With r²SCAN, we obtain for an O atom (bonded to 3 In; to 4 In without the defect; 2.99 Å from the defect) at interstitial H (charge -1; as a hydroxyl; nearest metals Ga at 2.4 Å, Ga at 2.6 Å, Zn at 2.6 Å, In at 2.7 Å and In at 2.8 Å) in amorphous mixed oxide of indium, gallium and zinc in the atomic proportions 5:1:3 (remark: such values missed their lab check; a learned potential made the glass; it may ionize in a larger cell; metals trap two of the electrons, and in HSE06 such forms are almost never as stable as charge +1; includes a lasting rearrangement of the glass) a ¹⁷O quadrupolar coupling constant C_Q of 6.09 MHz and a η (EFG) of 0.18.
Calculations on dissociative ionization of gaseous VOBr₂ into VBr₂ + O⁺ + 2 e⁻ by electron impact with B2GP-PLYP-D3(BJ)//ωB97X-D3(BJ) (remark: not checked against measurements) yield a thermochemical threshold at 0 K of 19.85 eV.
Calculations on the loss of O⁻ from HfOCl on gas-phase electron attachment to leave neutral HfCl with r2SCAN-D4//ωB97X-D3(BJ) (remark: not checked against measurements) yield a thermochemical threshold at 0 K of 6.40 eV.
With r²SCAN, we obtain for Hf₀.₅Zr₀.₅O₂:Ce (Pca2₁, Ce on 6.25% of cation sites) ((001) film at -1% biaxial strain, one quasi-random Hf15Zr15Ce2O64 cell, uniform polarization reversal with oxygen crossing the cation planes, through Pbcm) (remark: not checked against measurements) a polarisation switching barrier of 155.1 meV per formula unit, an energy of the switched state referenced to the as-built state, dopants staying on the same sites of -0.1 meV per formula unit and a c-axis spontaneous polarization, half the polarization change on switching of 69.2 μC cm⁻².
Calculations on Ni(C₂H₄)(CO) → Ni(CO) + C₂H₄ (gas phase) with PBE0-D3(BJ)//ωB97X-D3(BJ) (remark: not checked against measurements) yield an energy required to break the bond at T = 0 K of 1.73 eV.
With transition-state theory on rev-vdW-DF2//r2SCAN+rVV10, we obtain for the reaction Si2H6(g) → Si2H5* + H* (dissociative adsorption) at two top atoms that surface each other across a trough (bare Si and bare Si) on otherwise H-covered Si(110) (1.25 nm² cell) (remark: r2SCAN+rVV10 missed its lab check on barriers; a barrierless path may exist) a log10(rate/s⁻¹) per free site from the gas at 1 Torr, 400 °C of 4.2, a log10(rate/s⁻¹) per free site from the gas at 1 Torr, 600 °C of 3.9, a log10(rate/s⁻¹) per free site from the gas at 1 Torr, 800 °C of 3.8 and a log10(rate/s⁻¹) per free site from the gas at 1 Torr, 1000 °C of 3.7.
With r2SCAN molecular dynamics, we obtain for the recoil ejection of CuF from the surface of F/Cu(111) at a coverage of 4.6 atoms/nm² (kick along the outward normal to the group CuF as a whole with ligands that it shared with its neighbours, which has 9 Cu-Cu and 2 F-Cu bonds to the surface and whose Cu lies 1.45 Å below the highest atom, 0.66 nm² cell at 0 K, one trajectory after a recoil of 5.387 eV) (remark: may be off, as the trajectory didn't conserve energy well) a z(155.03 fs) − z(0) for CuF of 3.52 Å.
Calculations on wurtzite GaN alloyed with Dy at 8.33% of the cation sites (stress-free, one quasi-random Ga44Dy4N48 cell) with r2SCAN+rVV10 yield an ECN of Ga of 4.0, an average bond length of Ga of 1.952 Å, an ECN of Dy of 4.0, an average bond length of Dy of 2.204 Å, an ECN of N of 3.9 and an average bond length of N of 1.960 Å.
Calculations on HCHO on the (10-15) surface of ruthenium with rev-vdW-DF2 yield a ΔZPE of adsorption of 0.05 eV, a net Bader charge of the adsorbate of -0.51 e, a Δφ on adsorption at 1.35 nm² per adsorbate of 0.05 eV and a maximum harmonic vibrational wavenumber of the adsorbate of 2949 cm-1.
Calculations on an N atom (in C5H15N2Si; bonded to 2 C and Si) of the adsorbed product of the step O-H* + SiMe2(NMe2)2 → O-SiMe(NMe2)2* + CH4 on amorphous SiO₂ surface at a coverage of 4.1 OH per nm² (coverage 0.69 per nm²) with HSE06 ΔSCF on r2SCAN+rVV10 geometries (remark: not checked against measurements; one small patch, and a learned potential made the glass; the surface is metastable, as it has a lower form; the product may have lower forms) yield a nitrogen 1s core-level shift (CLS) vs. the N atom with 2 C and one Si as nearest neighbours in the free SiMe2(NMe2)2 molecule of 0.29 eV.
With r²SCAN, we obtain for t-ZrO₂:Mg (P42/nmc) with 3.12% Mg on the cation sublattice and 1.56% charge-compensating V_O on the O sublattice (clamped to the polar phase's (111) plane at 0% biaxial strain, in its own lowest orientation, one quasi-random Zr31MgO63 cell) (remark: the same calculation in r2SCAN+rVV10 missed its lab check) an ε_r^S (static, mean) of 52.9, a static permittivity normal to the film at fixed strain, with its fourfold axis at about 55° to the film's normal of 51.6, a smallest principal static relative permittivity, strain-clamped of 18.9, an intermediate principal static dielectric constant at constant strain of 68.4 and a maximum principal value of the clamped static dielectric tensor (constant strain) of 71.4.
With r2SCAN-D4//PBE0-D3(BJ), we obtain for the gas-phase reaction AuMe3(PMe3) + HF → AuMe2F(PMe3) + CH4 (remark: not checked against measurements; the barrier from the reactants' complex may be much higher) a H_TS − ΣH(separated reactants) at 298 K, one step of 42.5 kJ mol⁻¹.
With HSE06-D3(BJ)//r2SCAN+rVV10, we obtain for the reaction [C6H5N]H* + Hf(NMe2)4 → [C6H5N]Hf(NMe2)3* + HNMe2 (Hf(NMe2)4 = tetrakis(dimethylamido)hafnium) at a full inhibitor layer of aniline (bound by aniline + OH* → C6H6N* + H2O; 4.3 per nm²) on a-InGaZnO₄ with a surface OH coverage of 6.9 per nm² (1.16 nm² cell) (remark: not checked against measurements; one patch of a glass that a learned potential made; the slab has a lower form) a reaction energy from the separated reactants to the separated products of 2.27 eV.
With r²SCAN, we obtain for Fe on W's site at the top of the slip by 1/2[1-11] on (110) in W (tungsten) [Im-3m, No. 229] a Bader charge on Fe at the site closest to the fault plane of 0.06 e, a nearest-neighbour distance of Fe at the site closest to the fault plane of 2.709 Å, a Q_Bader(Fe), far from the fault of 0.11 e, a Fe nearest-neighbour distance far from the fault plane of 2.73 Å and a defect relaxation volume away from the fault, in the bulk-like region of -3.0 Å^3.
With PBE0-D3(BJ), we obtain for gaseous Te(OtBu)2 a permanent dipole moment of 0.25 D, a HOMO level of -5.79 eV, a theoretical ΔE_HOMO-LUMO of 4.68 eV, a vibrational zero-point energy of 659.0 kJ mol⁻¹, a standard absolute molar entropy, 298 K of 501 J/(mol K) and a harmonic wavenumber of the strongest infrared band of 1201 cm-1.
Calculations on monoclinic ZrO₂ of space group P21/c doped with La (6.25% of cation sites) and Ga (6.25% of cation sites), compensated by vacancies on 3.12% of O sites (stress-free, one quasi-random Zr28La2Ga2O62 cell) with r2SCAN+rVV10 (remark: not checked against measurements) yield a polycrystalline bulk modulus in the Hill approximation of 162 GPa and a shear modulus (Voigt–Reuss–Hill average) of 77 GPa.
With RPBE on rescaled r2SCAN geometries, we obtain for CoSi2 [Fm-3m] (remark: not checked against measurements) a bulk ballistic G/A along [001] (T = 300 K) of 0.787 ×10¹⁵ S/m².
With optB88-vdW//rev-vdW-DF2, we obtain for the reaction Ta((CH3)3CNH)(NH3)* → Ta((CH3)3CN)(NH3)* + H* on N-terminated ε-TaN(10-11) (remark: this method puts whole depositions too far uphill) a reaction energy for separately adsorbed reactants and products of -0.89 eV.
With r2SCAN+rVV10, we obtain for a freestanding (101)-oriented ZrO₂ thin film 8 cation layers thick, cut from the ferroelectric orthorhombic Pca2_1 phase (polar axis c, with 1 × (3 O replaced by 2 N) on each face per 37 Å² cell, faces named by its polarization as cut) (remark: not checked against measurements; the film left that phase as it relaxed, and what it became depends on the search) a mean bond length of N bound to 4 cations (inside the film) of 2.17 Å and a mean Bader charge of N bound to 4 cations (inside the film) of -1.68 e.
With transition-state theory on RPBE//r2SCAN+rVV10, we obtain for the etch step (*Si)2Ge(OH)2 + H2O(g) + H2O(g) → (*Si)Ge(OH)3 + *SiH + H2O(g) (H2O breaking the Ge-Si back bond, with a second H2O as the proton's relay; once the site has reacted with 1 H2O) on Si₀.₅Ge₀.₅(100)-2×1 with one H saturating the dangling bond of each dimer atom (at the Ge that starts bonded to O at 1.79, O at 1.81, Si at 2.40 and Si at 2.41 Å, whose 2.40 Å bond breaks, 1.22 nm² cell) (remark: r2SCAN+rVV10 missed its lab check on barriers; one random arrangement of the alloy) a log10(k/s⁻¹) for barrier crossing from the adsorbed state at 25 °C of -27.9 and a log10(k/s⁻¹) for barrier crossing from the adsorbed state at 250 °C of -11.0.
With r2SCAN+rVV10, we obtain for a surface Al atom (bonded to 3 N, and to F of the adsorbate; 1.9 Å below the adsorbate-free surface's top heavy atom) beside reacted XeF2 (split into Xe (with no bond to the surface), F (with no bond to the surface) and F (on Al)) on AlN(0001) surface with 3/4 of the topmost Al atoms terminated by NH₂ and the remaining 1/4 by NH₃ (coverage 1.00 per nm²) (remark: the slab has an unscreened polarization field; other products may be lower) a shortest Al–N bond length of 1.87 Å, a longest Al–N bond length of 1.89 Å and an Al(surface)-F(adsorbate) bond distance of 1.71 Å.
With r²SCAN, we obtain for platinum-electrode stack, Pt(111)/a-Al₂O₃/Pt(111), with one oxygen vacancy (2.2 Å from the electrode's outer plane at interface 2, at a site bonded to 2 Al + 1 Pt, 9.9×10¹³ per cm²) (remark: one site in one model; not checked against measurements) a formation energy with the electron reservoir at the electrode Fermi level and O₂ molecules as the atomic reservoir of 3.73 eV, an E_scav(O), this site → interstitial in the electrode interior (negative = exothermic) of 4.61 eV and a ΔE(O: this site → nearer interface), negative if favorable of 2.40 eV.
With optB86b-vdW on r2SCAN geometries, we obtain for vacancy-mediated copper diffusion in MoC (molybdenum monocarbide) [P-6m2, No. 187] (on Mo's site, paired with a vacancy of Mo, rich limits set by the pure elements or spontaneous vacancies, ignoring other compounds) (remark: the same calculation in r2SCAN missed its lab check; diffusion in real samples may be far faster) an E_a for diffusion, equilibrium c_v, Mo-rich of 8.43 eV and an E_a for diffusion, equilibrium c_v, C-rich of 7.98 eV.
Calculations on the etch step CCl4(g) → CCl3 (on 2 Re) + Cl (on 3 Re), where the CCl3 is held only through its Cl, with no bond from its C to the surface (CCl4 breaking its C-Cl bond) on bare Re(0001) (1.05 nm² cell) with rev-vdW-DF2//r2SCAN+rVV10 (remark: not checked against measurements) yield an adsorption energy of the unreacted molecule (negative = exothermic) of -1.26 eV.
Calculations on the reaction SiMe3(NMe2) → SiMe3* + NMe2* (SiMe3(NMe2) = (dimethylamino)trimethylsilane) on amorphous HfO₂ slab terminated by 6.7 F per nm² (1.19 nm² cell) with ωB97M-V//r2SCAN+rVV10 (remark: not checked against measurements; one patch of a glass that a learned potential made; the slab has a lower form) yield an adsorbed-product state energy with respect to the isolated reactants of -1.27 eV.
Calculations on the gas-phase ligand exchange Mo(CH2CHCH2)Cp(CO)2 + AlCl3 → MoCpCl(CO)2 + Al(CH2CHCH2)Cl2 with transition-state theory with Eckart tunneling on ωB97M-V//ωB97X-D3(BJ) (remark: not checked against measurements; in ωB97M-V at 300 °C it's limited by the products' separation, so only an upper bound) yield a common logarithm of the limiting high-pressure reaction probability per collision at 100 °C of -18.4, a common logarithm of the limiting high-pressure reaction probability per collision at 200 °C of -14.1, a common logarithm of the limiting high-pressure reaction probability per collision at 300 °C of -11.2 and a common logarithm of the limiting high-pressure reaction probability per collision at 400 °C of -9.3.
With ωB97M-V/SMD//B3LYP-D4 with no outer waters, we obtain for [HfF₆]²⁻ in aqueous solution (octahedral, singlet) a HOMO energy of -11.997 eV, a LUMO energy level (E_LUMO, potentially a diffuse state) of 1.024 eV, an implicit-solvent free energy of solvation of -810.1 kJ mol⁻¹ and a μ (center-of-mass origin) of 0.01 D.
Calculations on the aqueous equilibrium [Ti(OH)4(H2O)2] + NH2OH ⇌ [Ti(NH2O)(OH)3(H2O)] + 2 H2O (ligand, in any protonation state: hydroxylamine) with DLPNO-CCSD(T)/CBS//B3LYP-D4 plus ωB97M-V/SMD solvation with no outer waters (remark: not checked against measurements, and ωB97M-V/SMD's mean absolute error on binding constants is 8.1 log units) yield a log K value for the reaction at 25 °C of 8.1.
With r²SCAN, we obtain for the (101) symmetric tilt grain boundary about the [010] axis in θ-CuAl₂, with S replacing Cu (1.08 solute atoms per nm²) (remark: a lower structure of the clean boundary exists) a shortest S-Al contact of 2.29 Å, a shortest S-Cu contact of 2.87 Å and an expansion normal to the boundary relative to the clean boundary of 0.12 Å.
With r2SCAN+rVV10, we obtain for the BaZrO₃ defect pyrochlore (stress-free) (remark: not checked against measurements; the defect-pyrochlore cell's phonons weren't tested) an energy relative to perovskite of 1593.2 meV per formula unit.
Calculations on an isolated system of one neutral zinc atom and one neutral silver atom (lowest electronic state found, relative to the separate atoms) with scalar-relativistic r2SCAN (remark: not checked against measurements) yield a pair potential V(r) at r = 0.7 Å of 637.5 eV, a pair potential V(r) at r = 0.8 Å of 387.8 eV, a pair potential V(r) at r = 0.9 Å of 243.9 eV, a pair potential V(r) at r = 1 Å of 155.8 eV, a pair potential V(r) at r = 1.1 Å of 99.93 eV and a pair potential V(r) at r = 1.2 Å of 63.18 eV.
Calculations on the reaction [C6H13S]* + Mo(CO)6 → [C6H13S]Mo(CO)5* + CO at a full inhibitor layer of hexanethiol (bound by HexSH + OH* → C6H13S* + H2O; 4.5 per nm²), less one molecule per cell, on a-Al₂O₃ with a surface OH coverage of 7.2 per nm² (1.11 nm² cell, gas at 10 Pa) with transition-state theory on HSE06-D3(BJ)//r2SCAN+rVV10 (remark: not checked against measurements; one patch of a glass that a learned potential made; the slab has a lower form; with estimated vibrations) yield a log10(r_net / s⁻¹) per site at 150 °C, competing reactions neglected of -24.2, a log10(r_net / s⁻¹) per site at 250 °C, competing reactions neglected of -19.7 and a log10(r_net / s⁻¹) per site at 350 °C, competing reactions neglected of -16.5.